At the HSE06 level, the La-vacancy pair (La_Zr–V_O) in baddeleyite (ZrO2) (charge +2, spin 1/2, on the O site with 3 Zr at a mean 2.09 Å, about C1 symmetry, nucleus: Zr with 7 O at 2.04 to 2.25 Å, 2.21 Å from the atom with the most spin) (remark: the isotropic part is numerically unsure by about 3 MHz; the isotropic part lacks core polarization) shows a ⁹¹Zr Fermi contact term A_iso of 8.83 MHz.